Calculations on a V_O defect in the vicinity of the interface between a-Al2O3 and the (11-20) surface of ZnO (2.1 Å into the amorphous Al2O3 from interface 1, at a site bonded to 3 Al) with HSE06 (remark: one site in one model; shallow levels aren't counted; a lower structure may be missing) yield an equilibrium defect charge state across the full band gap of ZnO of 2 e.